DFT results

Crystal; Space group; System; Functional; Remark; Result
AlBAs2; P-3m1, no. 164; -; PET-OMAD-S (machine-learned potential); doubtful: it includes the strain energy of another functional's geometry; ΔHf 0.2 eV per atom
Pb2SnHfO6; R3m, no. 160; -; SCAN; -; calculated lowest direct bandgap 3.367 eV
Sn2Cd2SSe3; Pm, no. 6; at 2 GPa; DFT-LDA; -; density of states within about 0.2 eV of the Fermi energy 0.125 states/eV per atom
Sn2SSe; Pmm2, no. 25; under biaxial strain of -2% in the (001) plane; CHGNet 0.3.0 (machine-learned potential); -; volume per atom 26 Å³ per atom
In4As3P; P-43m, no. 215; -; MACE-MPA-0 (machine-learned potential); -; "empirical Vickers hardness estimate 3.401 GPa; longitudinal sound velocity vl (polycrystalline) 4.110 km s⁻¹; aggregate shear-wave velocity VS 2.093 km s⁻¹; θD from the mean sound velocity 227.6 K"
HfWN2; P-6, no. 174; -; DFT (PBE); -; density of states within about 0.4 eV of the Fermi energy 0.162 states/eV per atom
HfNbSi2; Cmmm, no. 65; -; DFT (PBE); doubtful; ⟨vF⟩ 4.729 10⁵ m/s
NaLiC2; Imm2, no. 44; under biaxial strain of +1% in the (010) plane; PBE+D4; -; volume per atom 15 Å³ per atom
δ-TaN; -; -; DFT (PBEsol); -; "density of states within about 0.2 eV of the Fermi energy 0.405 states/eV per atom; ⟨vF⟩ 9.904 10⁵ m/s"
AuGaNI; R3m, no. 160; -; r²SCAN+D3(BJ); -; "density of states within about 0.2 eV of the Fermi energy 0.296 states/eV per atom; ⟨vF⟩ 6.806 10⁵ m/s"
TaCuIrCo; Pmmm, no. 47; -; PET-OMat-S (machine-learned potential); without LO-TO splitting; highest phonon wavenumber at q = 0 (without LO–TO splitting) 240 1/cm
TiSi5N8; I-4, no. 82; at 9 GPa; GLLB-SC; -; calculated lowest direct bandgap 4.610 eV